Calculated properties

fluorine-functionalized amorphous HfO2 at a coverage of 6.7 F/nm², MoO2Cl2 adsorbed on a full inhibitor layer of (dimethylamino)trimethylsilane (bound by SiMe3(NMe2) + F* → C2H6N* + SiC3H9F; 2.5 per nm²), 1.19 nm² periodic slab model by r²SCAN+rVV10 (remark: one patch of a glass that a learned potential made; the slab has a lower form) → shortest distance from the molecule's Mo to the surface's F 2.07 Å, shortest distance from the molecule's O to the surface's Hf 2.17 Å, height of the precursor's Mo above the undisturbed layer's top heavy atom 0.5 Å, net Bader charge of the adsorbed molecule -0.07 e